With rMS-RPBEl, we obtain for a Zn-on-Al substitution (Zn_{Al}) (next to 11 Al and 1 Ge) in Al8Ge in I4/mmm, #139 (site fraction 1/24) a density of states N(E) averaged over approximately E_F ± 0.4 eV of 0.425 states/eV per atom.